ordered Mg0.5Zn0.5O (Pmc2_1, orthorhombic), C-for-O substitution, ordered alloy, Wyckoff position 2a, neighbors: 2 Mg + 2 Zn, mean distance 1.98 Å by DD-RSH-CAM (remark: a charge may not be stable) → zero-phonon energy for hole capture at a centre of charge +3 2.96 eV, lattice relaxation energy for hole capture by the +3 charge state 1.41 eV, average phonon energy for hole capture in charge state +3 50 meV, S (Huang–Rhys, lower bound) for h⁺ capture at q = +3 28.5, classical barrier ΔE_b for non-radiative hole capture in the +3 charge state 0.42 eV, luminescence peak if a centre of charge +3 captures a hole radiatively 1.55 eV